Simulation summary

Within r2SCAN, CuRhS2 [P3m1] is found to have a magnetic moment of 0.00 μB/atom.
Cs2Te [P42/mnm] was studied in PBE, where its magnetic moment equals 0.00 μB/atom.
Within r2SCAN, BaAg2Sc2S5 [P4/mmm] is found to have a magnetic moment of 0.00 μB/atom.
Within PBE, Li5Tl2 [R-3m] is found to have a magnetic moment of 0.00 μB/atom.
Sc7Zr2Cl11 [Amm2] was studied in r2SCAN, where its magnetic moment equals 0.04 μB/atom.
SrCrO2 [P4/mmm] was studied in r2SCAN, where its magnetic moment equals 0.00 μB/atom.
RbPbF3 [R3c] was studied in r2SCAN, where its magnetic moment equals 0.00 μB/atom.
1T-LiTiS2 [P-3m1] was studied in r2SCAN, where its magnetic moment equals 0.22 μB/atom.
Li5Mg24 [I-43m] was studied in PBEsol, where its magnetic moment equals 0.00 μB/atom.
BaCaGa4O8 [Imm2] was studied in r2SCAN, where its magnetic moment equals 0.00 μB/atom.
Eu3Pt3Si2P [P-62m] was studied in r2SCAN+rVV10 (remark: the magnetic order is undecided), where its magnetic moment equals 2.27 μB/atom.
Cs3MnBr5 [I4/mcm] was studied in r2SCAN+U (remark: the magnetic order is undecided), where its magnetic moment equals 0.56 μB/atom.
Ho3Pt4Al4 [Immm] was studied in PBE (remark: 4f moments left out), where its magnetic moment equals 0.00 μB/atom.
KScMo2O8 [P-3m1] was studied in r2SCAN, where its magnetic moment equals 0.00 μB/atom.
Rb3Mn2Br7 [I4/mmm] was studied in r2SCAN+U, where its magnetic moment equals 0.00 μB/atom.
CsLiHg2Br6 [P32] was studied in r2SCAN+rVV10, where its magnetic moment equals 0.00 μB/atom.
Within r2SCAN, RbGdPt6Be2 [P6/mmm] is found to have a magnetic moment of 0.71 μB/atom.
HfBeSi [P63/mmc] was studied in PBE, where its magnetic moment equals 0.00 μB/atom.
MgNb3S6 [R-3] was studied in r2SCAN, where its magnetic moment equals 0.00 μB/atom.
Within r2SCAN, KH3CO [P21/m] is found to have a magnetic moment of 0.00 μB/atom.
Rb2YbPt6 [R-3m] was studied in r2SCAN, where its magnetic moment equals 0.19 μB/atom.
Within r2SCAN+rVV10, Na3La2Sb3 [R-3m] is found to have a magnetic moment of 0.00 μB/atom.
CoF3 [Ccce] was studied in r2SCAN+U, where its magnetic moment equals 0.00 μB/atom.
wolframite-type InTaO4 was studied in r2SCAN, where its magnetic moment equals 0.00 μB/atom.